Calculated properties

Within HSE06, MgBeMn2Te4 in R3m (remark: not the ground state) is found to have a calculated band gap E_g of 1.77 eV.
Within HSE06, Mg2SnSe4 in I-42m is found to have a calculated band gap E_g of 2.78 eV.
Cs2Na2ZrSe4 in C222 was studied in DD-RSH-CAM, where its calculated band gap E_g equals 4.52 eV.
Within GW (G0W0 from HSE06), Cd3Mg2Se4Te in Imm2 is found to have a calculated band gap E_g of 2.13 eV.
Within HSE06+D3(BJ), C2H14F4O5SZr in P-1 is found to have a calculated band gap E_g of 6.24 eV.
Within B3LYP+SOC, MeCN in P21/c (P = 1.5 GPa) is found to have a calculated band gap E_g of 8.25 eV.
NiPdAuZn3 in I4/mmm (+1.5% (110) biaxial strain) was studied in HSE06, where its calculated band gap E_g equals 0.00 eV.
Within vdW-DF2, IrPd7 in Fm-3m is found to have a calculated band gap E_g of 0.00 eV.
In6GaAs7 in R3 (in the In6GaP7 lattice) was studied in HSE06, where its calculated band gap E_g equals 1.17 eV.
Within TM, NbMoWReSe8 in Pmm2 is found to have a calculated band gap E_g of 0.00 eV.
Y6WO12 in R-3 was studied in HSE06, where its calculated band gap E_g equals 4.48 eV.
Mo3Ga2 in P4/mbm was studied in WC, where its calculated band gap E_g equals 0.00 eV.
HRhS2 in Pmn21 ((010) biaxial strain, ε_∥ = +1.6%, ε_⊥ = 0) was studied in r2SCAN+D3(BJ), where its calculated band gap E_g equals 0.55 eV.
Within LDA, WO3 in P-421m (+4.5% shear strain between [110] and [001]) is found to have a calculated band gap E_g of 1.11 eV. In experiments on WO3 (P21/c), the band gap is 2.8 eV (n-type).
CaLaGaGe in Amm2 was studied in HSE06, where its calculated band gap E_g equals 0.00 eV.
2H-silicon carbide was studied in PBEsol, where its calculated band gap E_g equals 2.12 eV. Experimentally, it has a band gap of 3.2 eV (2H).